We ran PBEsol on Au2Cu3 [R-3m] (same cell size and shape as Au2Ag3) and found that its DOS within ~0.2 eV of EF is 0.327 states/eV per atom. When Ba2GaO3Br [P4/nmm] is calculated with PBEsol (remark: doubtful: the cell is unstable against strain in DFT), the elastic constant C44 is 27.50 GPa, the Poisson's ratio (Hill) is 0.223, the longitudinal wave speed cL in a polycrystal is 3.700 km s⁻¹, the transverse wave speed cT in a polycrystalline solid is 2.210 km s⁻¹ and the Debye temperature (elastic) is 276.2 K. We ran HSE06 on InS2 [P-3m1] and found that its atomic volume is 21 Å^3/atom. We ran PBEsol+DMFT on Nb4O5 [P42/nmc] (under biaxial strain of -2.4% in the (110) plane, other dimensions fixed) and found that its long-time d-shell moment in the paramagnet (maximum over sites) is 0.074 Bohr magnetons, its largest unscreened (instantaneous) d-shell local moment is 1.573 Bohr magnetons and its QP mass enhancement is 1.126. We ran PBEsol on TiFeNiZn [F-43m] and found that its DOS within ~0.2 eV of EF is 0.305 states/eV per atom, its Fermi-surface average of vF is 2.810 10⁵ m/s, its isotropic shear modulus μ (Hill approximation) is 85.65 GPa, its E_VRH is 223.9 GPa, its elastic constant C11 is 271.4 GPa and its elastic constant C12 is 154.4 GPa. We ran MS-B86bl on GaSb3S3Te3 [Pm] (-0.5% axial strain in the [010] direction) and found that its reflectivity at 589 nm is 55.09 %, its index of refraction at 589 nm is 4.543, its k at 589 nm is 3.121, its index of refraction at 193 nm is 1.230 and its k at 193 nm is 1.750. We ran LDA on Pt3Te2 [R32] and found that its formation enthalpy is 0.0 eV atom⁻¹. We ran BLYP on ordered Mg0.4Zn0.6O [Imm2] ((001) in-plane biaxial strain of -1.5%) and found that its electron effective mass is 0.26 m_e.